First-principles data

- AlMgY (10-10) (P63/mmc, hexagonal), 4.4 Å film: DFT-PBEsol work function 3.14 eV
- CrLiSe2 (11-20) (P-3m1, trigonal), 10.9 Å film: DFT-PBEsol work function 4.76 eV
- As2HfS2Zr (100) (Imm2, orthorhombic), 7.1 Å film: DFT-PBEsol work function 4.24 eV
- Hf2Sb (001) (I4/mmm, tetragonal), 18.9 Å film: HLE17 work function 4.21 eV
- Co2Rh (101) (P4/nmm, tetragonal), 10.0 Å film: optPBE-vdW work function 4.79 eV
- Hf3IrRu2 (110) (P4/mmm, tetragonal), 9.2 Å film: r2SCAN+SOC work function 4.41 eV
- NiAgCu2 (I4/mmm), (100) surface, 9.3 Å film: WC work function 4.60 eV
- HfMgSn2 (10-10) (R-3m, rhombohedral), 5.7 Å film: DFT-r2SCAN work function 3.84 eV